Computed values

Cs3NaPb4 (Cmcm) was studied in DFT (r2SCAN), where its shear modulus G equals 5.9 GPa, its Young's modulus (Y) equals 15.1 GPa, its lateral contraction ratio ν equals 0.28, its density equals 5.72 g/cm³, its incompressibility K equals 11.5 GPa and its universal anisotropy factor A_U equals 0.18.